Calculated properties

compound  system  functional  remark  min E_seg vs. substitutional solute in bulk Mo (E_seg < 0: segregation favored) [eV]
Zn at the Σ7 (321)[-111] symmetric tilt grain boundary in bcc Mo  one solute atom per 0.93 nm²  DFT-PBEsol  the same calculation in r2SCAN missed its lab check  -0.63